We ran HSE06-D3(BJ)//r2SCAN+rVV10 on the reaction Ga* + 3 F* + 3 SiBr4(g) → GaBr3(g) + 3 SiFBr3(g) at the added Ga atom (originally bonded to 6 F) on GaF3(01-12) with one added GaF3 unit (2.01 nm² cell) (remark: r2SCAN+rVV10 missed its lab check on which materials etch) and found that its net reaction energy per atom removed is -0.54 eV.
When the reaction ZrHCp2Cl* → ZrCp2Cl* + H* on Al-terminated D023-ZrAl3(110) is calculated with harmonic transition-state theory on r2SCAN+rVV10//rev-vdW-DF2 (remark: the same calculation in rev-vdW-DF2 missed its lab check on barriers; an earlier saddle may be higher), the log10(k_1/s⁻¹), forward step, T = 200 °C is 5.3, the log10(k_1/s⁻¹), forward step, T = 300 °C is 6.5, the log10(k_1/s⁻¹), forward step, T = 400 °C is 7.4 and the base-10 logarithm of the per-site reverse rate constant in s⁻¹ at 300 °C and unit coverages is 8.0.
When gaseous Ir(OAc)2 (name: bis(acetato)iridium) is calculated with binary-encounter-Bethe (BEB) theory on G0W0 levels//ωB97X-D3(BJ) (remark: not checked against measurements), the total ionisation cross section σ_ion for 10 eV electrons is 0.581 Å², the total ionisation cross section σ_ion for 12 eV electrons is 1.52 Å², the total ionisation cross section σ_ion for 15 eV electrons is 3.61 Å², the total ionisation cross section σ_ion for 20 eV electrons is 8.11 Å², the total ionisation cross section σ_ion for 30 eV electrons is 15.0 Å² and the total ionisation cross section σ_ion for 50 eV electrons is 21.0 Å².
We ran r2SCAN+rVV10 on the reaction O-H* + TiI4 → O-TiI3* + HI (first ligand exchange) on hydroxylated α-Al₂O₃ (0001) with a bridging OH density of 15.3 nm⁻² (1.37 nm² cell) and found that its new Ti-O bond length in the product is 2.13 Å.
We ran r²SCAN on aluminum at the coincidence-lattice interface between the (001) faces of W and TiN (one solute atom per 0.80 nm², matched at 8:9 surface cells, rotated by 45°, TiN strained by -0.2% and -0.2%) (remark: not checked against measurements; an idealized interface, with no sites tried inside the TiN) and found that its lowest segregation energy, referenced to a substitutional site in bulk W (negative values favour segregation) is -1.00 eV.
When the reaction O-W(NtBu)2(NMe2)* + N2H4 → O-W(NtBu)2(NHNH2)* + HNMe2 (co-reactant's ligand exchange; following O-H* + W(NtBu)2(NMe2)2 → O-W(NtBu)2(NMe2)* + HNMe2; the grafted W is bonded to one O of the surface) on α-cristobalite SiO2(101) with 4.9 single silanols per nm² (1.63 nm² cell) is calculated with RPBE//r2SCAN+rVV10 (remark: not checked against measurements), the adsorption energy prior to reaction (negative values indicate binding) is -0.16 eV, the reaction energy from separated reactants to separated products is -0.12 eV, the reaction energy ΔE at the best site sampled, with reactants and products at infinite separation is -0.29 eV, the energy of reaction with all products still adsorbed, relative to the isolated reactants is 0.55 eV and the desorption energy of the gas-phase product is -0.67 eV.
We ran HSE06-D3(BJ)//r2SCAN+rVV10 on the reaction O-Ti(OMe)3* + H2O → O-Ti(OH)(OMe)2* + MeOH (co-reactant's ligand exchange; following O-H* + Ti(OMe)4 → O-Ti(OMe)3* + MeOH; the grafted Ti is bonded to one O and one OH of the surface) on hydroxylated TiO₂ (anatase) (001), 4.7 terminal OH/nm^2 (1.28 nm² cell) (remark: r2SCAN+rVV10 missed its lab check on barriers; a higher saddle may lie on the way; the barrier may be largely the molecule's release from another site; the saddle covers only a later part of the step) and found that its barrier height referenced to the adsorbed state is 0.81 eV, its energy of the transition state above the separated reactants is 0.10 eV and its effective energy barrier including the desorption step (largest climb from any state to any later state) is 1.24 eV.
We ran PBE0-D3(BJ)//ωB97X-D3(BJ) on the encounter complex in the gas-phase protolytic reaction of Al(C₂H₅)₃ with CH₃CH₂OH yielding Al(CH₃CH₂O)(C₂H₅)₂ and C₂H₆ (singlet) (remark: not checked against measurements) and found that its H − H(separated reactants) at 298 K is -83.4 kJ/mol.